Task: estimate the optB88-vdW result for the (001) surface of IrGe4 [Ccce, #68] (8.5 Å film).
Answer: electron work function 4.6 eV

Task: estimate the HSE06 result for AlCdZn2Pt4 [Amm2, #38] (remark: doubtful).
Answer: electronic DOS in a window of about ±0.4 eV centered on the Fermi energy 0.194 states/eV per atom